Simulation summary

compound	space group	system	theory	remark	result
Mo3Al	#223	He_i defect, under 1 bar of He, if no compound forms	RPBE on rescaled r2SCAN geometries	not checked against measurements	log₁₀ solubility of He (He/host atomic ratio) at 100 °C -76.2; log₁₀ solubility of He (He/host atomic ratio) at 400 °C -45.0; log₁₀ solubility of He (He/host atomic ratio) at 800 °C -30.4
N on O's site near the interface of amorphous Al2O3 on amorphous InGaZnO4	-	2.7 Å into the amorphous InGaZnO4 from interface 2, at a site bonded to 1 Ga + 2 In + 1 Zn, Fermi level at the VBM of amorphous InGaZnO4, against N2 molecules and O2 molecules	HSE06 hybrid DFT	one site in one model; a nearby site is lower; a lower state of another sort isn't counted; includes a wider rearrangement of the stack; an unsure charge correction; not checked against measurements	defect formation energy in charge state +3 -1.65 eV
vacancy-compensated Pr-doped Pca2₁ Hf0.5Zr0.5O2, Pr on 6.25% of cation sites and vacancies on 1.56% of O sites	-	stress-free, one quasi-random Hf15Zr15Pr2O63 cell	r2SCAN+rVV10	not checked against measurements	a 5.278 angstrom; lattice parameter b 5.063 angstrom; c 5.102 angstrom
interstitial oxygen close to the interface between Al2O3 and Al0.25Ga0.75N(0001)	-	0.5 Å into the Al0.25Ga0.75N from interface 1, the Ga face, (0001), of Al0.25Ga0.75N against Al2O3, bonded to 1 Al + 3 Ga at charge +2, bonded to 1 Al + 2 Ga at charge -2	TASK	one site in one model; includes a wider rearrangement of the stack; the defect moves or rebonds away from this site; the same calculation in HSE06 missed its lab check	effective electron correlation energy, U_eff, of the defect in charge state +1 0.06 eV
Mo3Si	#223	iron diffusing by the vacancy mechanism, on Mo's site, paired with a vacancy of Mo	r2SCAN meta-GGA	this method missed its lab check; an upper bound	extrinsic diffusion activation energy (fixed vacancy concentration) 2.28 eV
W	Im-3m	ordered alloy with Zn on 1 of 16 W sites, neutral W15Zn cell of symmetry Pm-3m, in tension along [100], other stresses relaxed	r2SCAN meta-GGA	-	volume change at 15% tensile strain 4.2 %; volume change at 16.2% tensile strain 4.3 %; volume change at 17.5% tensile strain 4.1 %
NbSi2	#180	C40 structure, in tension along [0001], other stresses relaxed	r2SCAN meta-GGA	-	transverse strain perpendicular to the loading direction and to [2-1-10] at 1% tensile strain -0.2 %; transverse strain perpendicular to the loading direction and to [2-1-10] at 2.5% tensile strain -0.5 %; transverse strain perpendicular to the loading direction and to [2-1-10] at 5% tensile strain -0.9 %; transverse strain perpendicular to the loading direction and to [2-1-10] at 7.5% tensile strain -1.4 %; transverse strain perpendicular to the loading direction and to [2-1-10] at 10% tensile strain -1.7 %; transverse strain perpendicular to the loading direction and to [2-1-10] at 12.5% tensile strain -2.0 %
bare Mo(110)	-	Si atom (in C2H6NSi; bonded to N, and to 3 Mo of the surface) of reacted SiH3(NMe2) (split into C2H6NSi (on Mo) and 3 × H (on Mo)), coverage 0.89 per nm²	r2SCAN ΔSCF on r2SCAN+rVV10 geometries	its lab check passed, but had no case like this; other products may be lower	Si 2p3/2 BE (vs. EF, one-point calibration to experiment) 99.08 eV